Computed values

Task: estimate the r2SCAN result for La3Hf4N4 in P-3m1 (remark: the magnetic order is undecided).
Answer: total magnetic moment per atom 0.0 μB per atom

Task: estimate the HSE06+D3 result for ScNbF7 in I4/mmm.
Answer: total magnetic moment per atom 0.0 μB per atom